Calculated properties

Compound & Space group & System & Method & Work function [eV] \\
\hline
LaPtSi2 & Cmcm & (010) surface, ending in La over Si & r²SCAN & 2.13 \\
Y2C3(211) slab & I-43d, #220 & outermost layer Y, subsurface Y and C & r²SCAN & 2.75 \\
Pd2As & Cmc21 & (010) surface, ending in As over Pd and Pd & r²SCAN & 4.92 \\
TmNiGe2 & Cmcm & (010) surface, ending in Ge over Tm & r²SCAN & 4.94 \\